| formula | symmetry | method | result |
|---|---|---|---|
| orthorhombic barium diiodide | Pmn2₁, no. 31 | hybrid DFT (HSE06) | calculated direct band gap 4.60 eV |
| TlInBi | P63/mmc | DFT (r2SCAN) | net spin moment 0.00 μB per atom |
| hexagonal ZrNiAl | P6̄2m, no. 189 | r2SCAN, for the best-conducting or the mean polarisation | lowest plasmon excitation energy (polarization-averaged or polarized along the best-conducting direction) 16.43 eV |
| Hf3Te2 | I4/mmm | r2SCAN+D4 | calculated density 10.43 g cm⁻³; energy relative to competing phases -35 meV per atom; DOS at the Fermi level 0.37 per eV per atom |